C4Mo7Nb [P3m1, trigonal] / DFT-r2SCAN / formation energy -0.2 eV/atom
La4Au2Zn5Ag [Fmm2] / rMS-RPBEl (remark: doubtful: it includes the strain energy of another functional's geometry) / formation energy -0.5 eV/atom
zinc metagermanate (ZnGeO3) [R-3, rhombohedral], at the lattice parameters of ZnHfO3 / DFT-r2SCAN / lowest optical phonon at the zone centre (negative if imaginary) 49.07 cm⁻¹ / mean electronic relative permittivity 4.588 / long-wavelength refractive index (mean over directions) 2.142
K2Li2S4Ti [C222, orthorhombic] / DFT-r2SCAN / hole mass (harmonic mean over directions) 1.108 m_e
Li2Nb2OSe3 [P3m1, trigonal] / MS-PBEl / electron effective mass 0.59 m_e
Ge3Si6Sn [I-4m2, tetragonal], uniaxial strain ε = -1% along [110] / DFT-r2SCAN (remark: without LO-TO splitting) / highest zone-center phonon 474 cm-1
CaInLaZn [Imm2, orthorhombic] / HSE12s / volume 29 Å³/atom
Al2Ga2In3P7 [Imm2, orthorhombic] / DFT-PBEsol / volume 22 Å³/atom
BeCN2 [I-4m2, tetragonal], under biaxial strain of +4.5% in the (001) plane / DFT-HSE06 / calculated band gap 5.3 eV
Pb3Se2Sn2Te3 [Imm2, orthorhombic] / TPSSh / calculated band gap 0.5 eV
CdSnTe2 [P3m1, trigonal], +3% (0001) biaxial strain, out-of-plane dimension fixed / r2SCAN+rVV10 / mean distance to the nearest neighbour 2.878 Å / shortest distance from Te to its first shell of neighbours 2.754 Å / longest distance from Te to its first shell of neighbours 3.019 Å
Ag2CdGeSe3Te [Cm, monoclinic], under biaxial strain of +0.8% in the (010) plane / PET-OMat-S (machine-learned potential) / energy relative to the unstrained cell 0.770 meV/atom / mean in-plane stress, positive in tension 0.523 GPa
TaV5W2 [I4/mmm, tetragonal] / DFT-PBEsol / bulk modulus 228 GPa
AsB4PSb2 [R3m, rhombohedral] / evGW0@PBEsol / calculated smallest direct gap 1.920 eV
Ni3In2Ge [P6/mmm] / AM05 / volume 16 Å³/atom
anti-NiAs-type niobium(III) nitride / DFT-r2SCAN / formation energy -1.3 eV/atom [lab value: NbN (ε, hexagonal, P63/mmc): formation enthalpy -234 kJ/mol]
InSn [P4/mmm, tetragonal] / optB88-vdW (remark: without LO-TO splitting) / highest zone-center phonon 79 cm-1
Cu2PtZr [P4/mmm, tetragonal] / SCAN / formation energy -0.4 eV/atom
GaIn3P3Sb [Pm, monoclinic] / BEEF-vdW / formation energy -0.2 eV/atom
Mg4ZnSe5 [R3m] / DFT-HSE06 / calculated smallest direct gap 2.987 eV
tetragonal lanthanum orthovanadate / r2SCAN+D3(BJ) / formation energy -3.3 eV/atom
Rh7Co [Fm-3m] / optB86b-vdW (remark: not the ground state) / magnetic moment 0.4 μB/atom
Al3AsSb2 [Imm2, orthorhombic], at 6 GPa / PET-OMat-S (machine-learned potential) / mean lattice thermal conductivity at 300 K 27.55 W/(m K) / mean lattice thermal conductivity at 300 K with a single isotope of each element 27.98 W/(m K)
aluminium thiophosphate (AlPS4) [I-4, tetragonal] / DFT (LDA) / electron effective mass 0.88 m_e